Computed values

At the r²SCAN level, delafossite LaCuO2 shows a La RMS displacement per axis at 298 K of 0.094 Å, a Cu RMS displacement per axis at 298 K of 0.116 Å and an O RMS displacement per axis at 298 K of 0.100 Å.

At the r²SCAN level, InAl(BO3)2 (space group R-3, rhombohedral) shows an In RMS displacement per axis at 298 K of 0.059 Å, an Al RMS displacement per axis at 298 K of 0.058 Å, a B RMS displacement per axis at 298 K of 0.062 Å and an O RMS displacement per axis at 298 K of 0.067 Å.

According to r2SCAN+U, Ba4Mn2O7 (space group Cmce) has a Ba RMS displacement per axis at 298 K of 0.080 Å, a Mn RMS displacement per axis at 298 K of 0.067 Å and an O RMS displacement per axis at 298 K of 0.091 Å.

At the r2SCAN+U level, Mg2FeO4 (space group Cmmm, orthorhombic) shows a Mg RMS displacement per axis at 298 K of 0.070 Å, a Fe RMS displacement per axis at 298 K of 0.052 Å and an O RMS displacement per axis at 298 K of 0.065 Å.

At the r²SCAN level, K3NpO4(OH)2·2H2O (space group P21/c, monoclinic) shows a K RMS displacement per axis at 298 K of 0.140 Å, a Np RMS displacement per axis at 298 K of 0.097 Å, an O RMS displacement per axis at 298 K of 0.137 Å and a H RMS displacement per axis at 298 K of 0.171 Å.

According to r2SCAN+rVV10, Ba3AgUS6 (space group R-3c, rhombohedral) has an Ag RMS displacement per axis at 298 K of 0.390 Å, a Ba RMS displacement per axis at 298 K of 0.113 Å, a U RMS displacement per axis at 298 K of 0.087 Å and a S RMS displacement per axis at 298 K of 0.122 Å.

At the r2SCAN+rVV10 level, Ba2MnAs2 (space group Ibam, orthorhombic) shows a Ba RMS displacement per axis at 298 K of 0.112 Å, a Mn RMS displacement per axis at 298 K of 0.105 Å and an As RMS displacement per axis at 298 K of 0.107 Å.

According to r²SCAN, rosiaite-type calcium metaantimonate has a Ca RMS displacement per axis at 298 K of 0.083 Å, a Sb RMS displacement per axis at 298 K of 0.064 Å and an O RMS displacement per axis at 298 K of 0.082 Å.

According to r²SCAN, ilmenite-type CuVO3 (space group R-3, rhombohedral) has a Cu RMS displacement per axis at 298 K of 0.093 Å, a V RMS displacement per axis at 298 K of 0.073 Å and an O RMS displacement per axis at 298 K of 0.084 Å.

According to r2SCAN+rVV10, Ta2Sb2S7 (space group Imm2) has a Ta RMS displacement per axis at 298 K of 0.087 Å, a Sb RMS displacement per axis at 298 K of 0.119 Å and a S RMS displacement per axis at 298 K of 0.099 Å.

At the r²SCAN level, Mg6HfO8 (space group Fm-3m) shows a Mg RMS displacement per axis at 298 K of 0.074 Å, a Hf RMS displacement per axis at 298 K of 0.054 Å and an O RMS displacement per axis at 298 K of 0.068 Å.

At the r²SCAN level, LaRhSi2 (space group Cmcm, orthorhombic) shows a La RMS displacement per axis at 298 K of 0.075 Å, a Rh RMS displacement per axis at 298 K of 0.083 Å and a Si RMS displacement per axis at 298 K of 0.091 Å.

At the r²SCAN level, Ca3Ir4Ge4 (space group I-43m) shows a Ca RMS displacement per axis at 298 K of 0.148 Å, an Ir RMS displacement per axis at 298 K of 0.072 Å and a Ge RMS displacement per axis at 298 K of 0.084 Å.

At the r²SCAN level, Ca3Mg2Cu2As4 (space group P-3m1) shows a Ca RMS displacement per axis at 298 K of 0.096 Å, a Mg RMS displacement per axis at 298 K of 0.094 Å, a Cu RMS displacement per axis at 298 K of 0.101 Å and an As RMS displacement per axis at 298 K of 0.086 Å.

At the r²SCAN level, Sr2FeH6 (space group Fm-3m) shows a Sr RMS displacement per axis at 298 K of 0.087 Å, a Fe RMS displacement per axis at 298 K of 0.075 Å and a H RMS displacement per axis at 298 K of 0.149 Å.

According to r2SCAN+U+rVV10, Co(H2PO4)2·2H2O (space group P21/c, monoclinic) has a Co RMS displacement per axis at 298 K of 0.091 Å, a H RMS displacement per axis at 298 K of 0.162 Å, a P RMS displacement per axis at 298 K of 0.095 Å and an O RMS displacement per axis at 298 K of 0.124 Å.